First-principles data

| Compound | Symmetry | Functional | Theoretical E_gap [eV] |
|---|---|---|---|
| Mo3TeS2Se3 | Cm, monoclinic | TASK | 1.16 |